Simulation summary

Crystal; Symmetry; System; measured; Functional; Result
Ca2AlNO2; Cmc21, #36; -; -; MS1; computed min. direct gap 2.725 eV
In3C2; R-3m; -; -; GGA-PBEsol; volume 15.8 Å³ per atom
Ta2Hf2MoP5; P-6m2; on the lattice of Ta2Nb2MoP5; -; LDA+SOC; density of states within about 0.2 eV of the Fermi energy 0.568 states/eV per atom
NaCl-type GaN; -; +1% uniaxial strain along [001]; unstrained GaN (P63mc): band gap 3.39 eV (300 K); GLLB-SC; computed min. direct gap 3.162 eV
CsScO2; P4/nmm, #129; -; -; GGA-PBEsol; ΘD (elastic) 289.5 K
Al6P5As; P-4m2, #115; -; -; PET-MAD-S 1.6 (machine-learned potential); volume 20.9 Å³ per atom
NaIn3Sb2Te2; P-4m2, #115; -; -; HSE; computed min. direct gap 0.798 eV
TiAuZn2; F-43m; on the lattice of TiPdZn2; -; HSE12; computed energy band gap 0.00 eV